Calculated properties

Formula	Symmetry	Case	Functional	Volume per atom [Å³ per atom]
Pb2Zn5S5Te2	R3m	-	vdW-DF2	28.9
KNaAg2C4N4	P2/m	2 GPa	r2SCAN meta-GGA	17.0
Mg2NbAg3	P4/mmm	-	MACE-MPA-0 (machine-learned potential)	18.0
Ni2Ga2Sn	P-3m1	-	r2SCAN meta-GGA	15.2
Hf2ZrAlC4	Pmmm	-	HSE06 hybrid DFT	12.1
AcInF6	R-3m	8 GPa	r²SCAN+D3(BJ)-ATM+SOC	13.1
Au3InSb2	I4/mmm	-	PET-OMat-S (machine-learned potential)	23.9
ZrHfNi2Ge4	P4mm	-	r2SCAN meta-GGA	16.0
Sr2SnI6	C2/m	+1.5% (001) biaxial strain	r²SCAN+D3(BJ)	45.3
Ca2ZnPAs	Cmc2_1	-	r2SCAN meta-GGA	22.9
Pd3Se2	R32	2.5 GPa	HSE06 hybrid DFT	18.3
LaNi4Ga	Cmmm	-	r2SCAN meta-GGA	14.6
Ta2NbIr	Fm-3m	-	HSE06 hybrid DFT	16.6
Al2S3	Cc	-	AM05	21.8
ScAsSe	I4/mmm	-	r2SCAN meta-GGA	19.7
NiTiAl2	P3m1	-	SevenNet-l3i5 (machine-learned potential)	14.7
Ru5Ir	P-62m	-	HSE06 hybrid DFT	13.3
Na3Li5Te4	P-43m	-	PET-OMat-S (machine-learned potential)	27.0
LuIn3GaN5	R3m	-	PET-OMat-S (machine-learned potential)	15.4
SnPbSi2S6	P312	-	DFT-LDA	22.3
Zr2CoNi	P2_1/m	4 GPa	DFT (PBEsol)	15.5
RuB	P6_3/mmc	-	r²SCAN+rVV10	10.0
Na2BiH	I4mm	-	r2SCAN meta-GGA	27.1
Mg3InN	Pm-3m	-	PET-OMAD-S (machine-learned potential)	16.6